Computed values

crystal; space group; case; method; remark; result
wurtzite indium arsenide; P63mc, No. 186; -4.5% biaxial strain in the (0001) plane, other dimensions held; GFN1-xTB (tight binding); -; "energy relative to the unstrained cell 46.09 meV/atom; mean in-plane stress, positive in tension -6.420 GPa"
Cd2SSe; P-4m2; +3% biaxial strain in the (110) plane; LDA; -; "energy relative to the unstrained cell 6.344 meV/atom; mean in-plane stress, positive in tension 1.356 GPa"
BaSe2S; P-421m; -3% uniaxial strain along [100], other dimensions held; rSCAN; -; "energy relative to the unstrained cell 4.531 meV/atom; uniaxial stress, positive in tension -1.750 GPa"
Ag2Ba2F2SeTe; P4mm, No. 99; +3% biaxial strain in the (100) plane, other dimensions held; PBEsol; -; "energy relative to the unstrained cell 14.01 meV/atom; mean in-plane stress, positive in tension 3.071 GPa"
ordered RbLiTe0.5Se0.5; Imma, No. 74; +2% uniaxial strain along [001], other dimensions held; r²SCAN; -; "energy relative to the unstrained cell 1.055 meV/atom; uniaxial stress, positive in tension 0.546 GPa"
B2 TiCo; Pm-3m; +3% biaxial strain in the (110) plane, other dimensions held; PET-OMat-S (machine-learned potential); -; "energy relative to the unstrained cell 23.86 meV/atom; mean in-plane stress, positive in tension 9.122 GPa"
2H delafossite silver aluminate; -; +1.5% biaxial strain in the (11-20) plane; CHGNet 0.3.0 (machine-learned potential); -; "energy relative to the unstrained cell 4.062 meV/atom; mean in-plane stress, positive in tension 3.655 GPa"
BC8 silicon; -; -1% biaxial strain in the (111) plane; PBEsol; -; "energy relative to the unstrained cell 2.157 meV/atom; mean in-plane stress, positive in tension -1.898 GPa"
In3Pd2; P-3m1, No. 164; +2.4% uniaxial strain along [0001], other dimensions held; TM; doubtful; energy relative to the unstrained cell 6.189 meV/atom
ordered Sc0.5Al0.5N; R3m, No. 160; +1% biaxial strain in the (0001) plane; r²SCAN; -; "energy relative to the unstrained cell 2.463 meV/atom; mean in-plane stress, positive in tension 3.301 GPa"
ordered Ga0.75Al0.25N; P3m1, No. 156; +2.4% biaxial strain in the (0001) plane; GFN1-xTB (tight binding); -; "energy relative to the unstrained cell 9.274 meV/atom; mean in-plane stress, positive in tension 4.601 GPa"
cubic silicon nitride; -; +4.5% uniaxial strain along [111]; r²SCAN; -; "energy relative to the unstrained cell 38.00 meV/atom; uniaxial stress, positive in tension 32.21 GPa"
KRhSe2; R3m, No. 160; -1.5% biaxial strain in the (0001) plane; PBEsol; -; "energy relative to the unstrained cell 4.163 meV/atom; mean in-plane stress, positive in tension -2.008 GPa"
ordered GaP0.5As0.5; P3m1, No. 156; +3.38% shear strain between [11-20] and [1-100]; PBEsol; -; "energy relative to the unstrained cell 3.682 meV/atom; shear stress 1.634 GPa"
AlBNP; P3m1, No. 156; -1.5% biaxial strain in the (0001) plane; r²SCAN; -; "energy relative to the unstrained cell 7.909 meV/atom; mean in-plane stress, positive in tension -7.371 GPa"
half-Heusler PdSbSc; -; +1.5% biaxial strain in the (001) plane; LDA; -; "energy relative to the unstrained cell 4.781 meV/atom; mean in-plane stress, positive in tension 2.507 GPa"
AlCoLiV; F-43m, No. 216; +2.4% biaxial strain in the (001) plane; r²SCAN; -; "energy relative to the unstrained cell 11.63 meV/atom; mean in-plane stress, positive in tension 6.428 GPa"
wurtzite boron phosphide; P63mc, No. 186; +1.5% biaxial strain in the (11-20) plane; r²SCAN; -; "energy relative to the unstrained cell 7.408 meV/atom; mean in-plane stress, positive in tension 6.591 GPa"
rock-salt lead selenide; -; +1.5% shear strain between [110] and [001]; GFN1-xTB (tight binding); -; "energy relative to the unstrained cell 0.320 meV/atom; shear stress 0.269 GPa"
AcHgIO6; P312, No. 149; +1.5% biaxial strain in the (0001) plane; MACE-MPA-0 (machine-learned potential); -; "energy relative to the unstrained cell 3.830 meV/atom; mean in-plane stress, positive in tension 2.502 GPa"
ordered Cd0.25Zn0.75Te; P-4m2, No. 115; -0.8% biaxial strain in the (001) plane; r²SCAN; -; "energy relative to the unstrained cell 0.737 meV/atom; mean in-plane stress, positive in tension -0.492 GPa"
AsRbS2; Cc, No. 9; +1% biaxial strain in the (010) plane; SCAN+rVV10; -; "energy relative to the unstrained cell 0.755 meV/atom; mean in-plane stress, positive in tension 0.446 GPa"
ordered ZnS0.25Se0.75; I-42m, No. 121; +2% uniaxial strain along [001], other dimensions held; r²SCAN+rVV10+SOC; -; "energy relative to the unstrained cell 2.561 meV/atom; uniaxial stress, positive in tension 1.882 GPa"
rock-salt cadmium oxide; -; -2.25% biaxial strain in the (110) plane; PET-OMAD-S (machine-learned potential); -; "energy relative to the unstrained cell 8.195 meV/atom; mean in-plane stress, positive in tension -4.524 GPa"
zinc telluride; -; +2.4% uniaxial strain along [110], other dimensions held; PBEsol; -; "energy relative to the unstrained cell 3.382 meV/atom; uniaxial stress, positive in tension 2.019 GPa"
Mn3Pt2; P4/mmm, No. 123; -1% uniaxial strain along [100]; r²SCAN; "not the ground state; doubtful"; "energy relative to the unstrained cell 0.760 meV/atom; uniaxial stress, positive in tension -1.632 GPa"
Ag3Cl4Cu; I-42m, No. 121; +3.6% biaxial strain in the (100) plane, other dimensions held; GFN1-xTB (tight binding); -; "energy relative to the unstrained cell 18.21 meV/atom; mean in-plane stress, positive in tension 2.950 GPa"
ordered ZnS0.5Te0.5; P-4m2, No. 115; +1.6% uniaxial strain along [001]; PET-OMAD-S+D3(BJ) (machine-learned potential); -; "energy relative to the unstrained cell 1.058 meV/atom; uniaxial stress, positive in tension 0.890 GPa"
montroydite (HgO); Pnma; +3.38% shear strain between [100] and [001]; r²SCAN+D3(BJ); -; "energy relative to the unstrained cell 0.650 meV/atom; shear stress 0.380 GPa"
BaBr6Ca2; P-31m, No. 162; +2.4% uniaxial strain along [0001]; PET-OMat-S (machine-learned potential); -; "energy relative to the unstrained cell 0.816 meV/atom; uniaxial stress, positive in tension 0.292 GPa"
NbO5V; Pmn21, No. 31; +2.4% biaxial strain in the (001) plane, other dimensions held; vdW-DF3-opt1; -; "energy relative to the unstrained cell 11.27 meV/atom; mean in-plane stress, positive in tension 5.586 GPa"
Ca4AsSeSCl; I-4m2; -1% uniaxial strain along [100]; r²SCAN; -; "energy relative to the unstrained cell 0.903 meV/atom; uniaxial stress, positive in tension -1.169 GPa"